Calculated properties

Sn5S3Se7 (Cm) | r2SCAN+D3(BJ) (remark: doubtful) | hole conductivity effective mass (directional harmonic mean): 0.783 m_e